r²SCAN+rVV10 shifted to the HSE06 gap predicts that C16H24CaN6O10S4 in P-1, no. 2 has a refractive index at 589 nm (at 15° from a) of 1.59, a refractive index at 589 nm (at 9° from c) of 1.84 and a refractive index at 589 nm (at 33° from b) of 2.24.
DFT (r2SCAN) predicts that CaTa2Rh3 in P4/mmm has a mean Bader basin volume (Ca) of 13.9 Å³, a mean Bader basin volume (Ta) of 13.4 Å³ and a mean Bader basin volume (Rh) of 21.9 Å³.